DFT results

* Q³ α-cristobalite SiO$_{2}$(101) surface (4.9 SiOH nm⁻²), band of the Si-O stretch of OH bonded to Si (one mode per cell) at the reacting site after the step O-H* + Hf(NEt2)4 → O-Hf(NEt2)3* + HNEt2, supercell cross-section 1.6 nm²: DFT-PBEsol (remark: not checked against measurements; the product may have lower forms) infrared band strength per cell for out-of-plane polarisation 31 km/mol